DFT results

crystal  system  theory  remark  result
2×1-reconstructed Si(100) with each dimer atom terminated by one H  reaction Si-H* + AlCl3 → Si-AlCl2* + HCl (ligand exchange on a hydrogen-ended surface), surface cell area 1.18 nm²  transition-state theory on r2SCAN+rVV10  not checked against measurements; the products lie above the transition state  log10 of the rate of crossing the barrier in s⁻¹ (from the gas at 1 Torr, per free site, 100 °C) -8.6; log10 of the rate of crossing the barrier in s⁻¹ (from the gas at 1 Torr, per free site, 200 °C) -6.4; log10 of the rate of crossing the barrier in s⁻¹ (from the gas at 1 Torr, per free site, 300 °C) -4.9; log10 of the rate of crossing the barrier in s⁻¹ (from the gas at 1 Torr, per free site, 400 °C) -3.8; log10 of the rate constant of crossing the barrier in s⁻¹ (from the adsorbed state, 100 °C) -6.3; log10 of the rate constant of crossing the barrier in s⁻¹ (from the adsorbed state, 200 °C) -2.2
α-cristobalite SiO2(101) with 4.9 Si-CH3 per nm²  etch step (*O)3Si(CH3) + H2O(g) → (*O)2Si(CH3)(OH) + *OH (H2O breaking the Si-O back bond), 1.63 nm² supercell  transition-state theory on HSE06-D3(BJ)//r2SCAN+rVV10 with a ωB97M-V cluster correction  r2SCAN+rVV10 missed its lab check on barriers; a lower path may exist  log10 of the rate of crossing the barrier in s⁻¹ (from the gas at 1 Torr, per free site, 25 °C) -24.5; log10 of the rate of crossing the barrier in s⁻¹ (from the gas at 1 Torr, per free site, 250 °C) -13.3; log10 of the rate of crossing the barrier in s⁻¹ (from the gas at 1 Torr, per free site, 600 °C) -7.2; log10 of the rate constant of crossing the barrier in s⁻¹ (from the adsorbed state, 25 °C) -19.0; log10 of the rate constant of crossing the barrier in s⁻¹ (from the adsorbed state, 250 °C) -5.9; log10 of the rate constant of crossing the barrier in s⁻¹ (from the adsorbed state, 600 °C) 1.0